{"formula": "BaSbP2", "sg": "C2/m", "xc": "LAK", "density of states within about 0.4 eV of the Fermi level [states/eV per atom]": 0.043}
{"formula": "La2GeMoO8", "sg": "I-4", "case": "neutral Va_O (next to 1 Mo), 24-atom cell", "xc": "r²SCAN+rVV10", "calculated widest gap near the Fermi level [eV]": 1.960, "calculated gap between filled and empty levels [eV]": 0.733}
{"formula": "Ca3IrSn3", "sg": "C2/m", "xc": "PET-MAD-S 1.6 (machine-learned potential)", "remark": "without LO-TO splitting", "highest zone-center phonon frequency [cm-1]": 203}
{"formula": "Pt8Pd", "case": "(110) film, about 12 Å thick ({100} on the underlying cubic axes), with Ru for the outermost Pt", "xc": "r2SCAN", "density of states within about 0.2 eV of the Fermi level [states/eV per atom]": 1.306}
{"formula": "NaRhS2(11-20) slab", "sg": "P-3m1", "case": "5.4 Å film", "xc": "MACE-MPA-0 (machine-learned potential)", "surface energy [J/m2]": 0.84}
{"formula": "Sr2Rh3Zn", "sg": "R-3m", "case": "neutral Va_Rh, 24-atom cell", "xc": "TM", "density of states within about 0.4 eV of the Fermi level [states/eV per atom]": 0.810}
{"formula": "ordered CdS0.2Te0.8", "sg": "I-4m2", "xc": "HSE06", "calculated band gap [eV]": 1.42}
{"formula": "MgWRh2(110) slab", "sg": "P4/mmm", "case": "4.0 Å film", "xc": "PBEsol+DMFT", "largest lasting moment of a d shell in the paramagnet [μB]": 0.073, "largest instantaneous moment of a d shell [μB]": 1.171, "mass enhancement of the quasiparticles": 1.079}
{"formula": "Y3IrPdAgIn3", "sg": "P3", "case": "neutral Ir_i, 27-atom cell", "xc": "HSE06", "density of states within about 0.4 eV of the Fermi level [states/eV per atom]": 0.423}
{"formula": "Na2CoSnO4", "sg": "P2/m", "case": "Sb_Sn, 1 in 4", "xc": "HSE03", "remark": "doubtful: the moment doesn't fit the electron count, so bands are partly filled on this k-mesh", "calculated widest gap near the Fermi level [eV]": 2.402, "calculated gap between filled and empty levels [eV]": 0.000, "net spin moment of the cell [μB]": 12, "largest spin moment on one atom [μB]": 2.678}
{"formula": "Ta2NbMo2S10", "sg": "Cm", "case": "2D sheet, 2 layers", "xc": "r²SCAN+D3(BJ)", "cleavage energy [J/m2]": 0.49}
{"formula": "Zr2Ag3(110) slab", "sg": "I4/mmm", "case": "7.1 Å film", "xc": "r2SCAN", "density of states within about 0.2 eV of the Fermi level [states/eV per atom]": 0.894}
{"formula": "Ga3AlSeTe5", "sg": "Cm", "case": "Sb_Se, 1 in 5", "xc": "PBEsol", "calculated gap between filled and empty levels [eV]": 0.159}
{"formula": "NiGeP3(010) slab", "sg": "Cc", "case": "10.6 Å film", "xc": "r²SCAN+rVV10", "density of states within about 0.2 eV of the Fermi level [states/eV per atom]": 0.221}
{"formula": "V4Rh", "sg": "C2/m", "case": "(010) surface, 4.1 Å film", "xc": "r²SCAN+SOC", "remark": "doubtful: it includes the strain energy of another functional's geometry", "surface energy [J/m2]": 2.72}
{"formula": "Y4Ag2InGa(11-20) slab", "sg": "R-3m", "case": "12.8 Å film", "xc": "HSE06", "work function [eV]": 3.59}
{"formula": "K2AuAgO4", "sg": "Pm", "case": "Cu_Ag, 1 in 4", "xc": "BLYP+D3(BJ)", "remark": "doubtful: it includes the strain energy of another functional's geometry", "substitution energy [eV]": -1.02}
{"formula": "PtSbSe", "sg": "P213", "xc": "HSE06", "density of states within about 0.4 eV of the Fermi level [states/eV per atom]": 0.346}
{"formula": "V(001) slab", "sg": "Fd-3m", "case": "8.0 Å film", "experimental value": "V (bcc, Im-3m): work function = 4.3 eV (photoelectric emission)", "xc": "PBEsol", "work function [eV]": 3.63}
{"formula": "Ba4Ag2Ga", "sg": "R-3m", "case": "neutral Va_Ba (5-fold site), 28-atom cell", "xc": "r2SCAN", "density of states within about 0.4 eV of the Fermi level [states/eV per atom]": 0.795}
{"formula": "Ni3Cu4", "sg": "C2/m", "xc": "r2SCAN", "lattice constant a [Å]": 12.31, "lattice constant b [Å]": 2.442, "lattice constant c [Å]": 5.964, "density [g/cm³]": 9.090, "mean distance to the nearest neighbour [Å]": 2.395, "β of the conventional cell [°]": 118.8}
{"formula": "Rb2InGaAs2O", "sg": "Cm", "xc": "mTASK", "calculated band gap [eV]": 1.93}
{"formula": "Ta2W3Mo2(0001) slab", "sg": "R-3m", "case": "12.9 Å film", "xc": "PET-OMat-S (machine-learned potential)", "surface energy [J/m2]": 3.64}
{"formula": "Pd2AgSn2", "sg": "P-3m1", "case": "(10-10) surface, 11.8 Å film", "xc": "r2SCAN", "density of states within about 0.2 eV of the Fermi level [states/eV per atom]": 0.375}
{"formula": "CaCoNi2Ga4", "sg": "R-3m", "xc": "AM05", "density of states within about 0.2 eV of the Fermi level [states/eV per atom]": 0.545}
{"formula": "AcSbOSe2", "sg": "P4/nmm", "case": "sheet, 1 layer", "xc": "r²SCAN+D3(BJ)", "mean distance to the nearest neighbour [Å]": 2.576, "height between the outermost atoms [Å]": 11.45, "lattice constant a [Å]": 4.144}
{"formula": "CaZnSi2N4", "sg": "I-4", "case": "neutral Va_Si (site 1 of 2), 40-atom cell", "xc": "r2SCAN", "calculated widest gap near the Fermi level [eV]": 2.300, "calculated gap between filled and empty levels [eV]": 2.300}
{"formula": "SrMg2Pt(001) slab", "sg": "Cmcm", "case": "16.2 Å film", "xc": "r2SCAN", "calculated band gap [eV]": 0.00}
{"formula": "delafossite ScCuO2", "sg": "R-3m", "case": "As_O, 12.5% As", "xc": "HSE06", "net spin moment of the cell [μB]": 1, "largest spin moment on one atom [μB]": 0.230}
{"formula": "Pt2Sn5(10-11) slab", "sg": "R-3m", "case": "3.9 Å film", "xc": "PBEsol", "surface energy [J/m2]": 0.67}
{"formula": "Nb4Fe2NiPtSn4", "sg": "I-4", "xc": "LDA", "energy of mixing from Nb2FePtSn2 and Nb2FeNiSn2 in the I-42d structure [meV/atom]": 7.464}
{"formula": "ZrNbGa", "sg": "P4/nmm", "xc": "PBEsol", "density of states within about 0.2 eV of the Fermi level [states/eV per atom]": 0.803, "elastic constant C11 [GPa]": 165.0, "elastic constant C12 [GPa]": 168.7, "elastic constant C13 [GPa]": 81.59, "elastic constant C33 [GPa]": 286.4, "elastic constant C44 [GPa]": 73.29}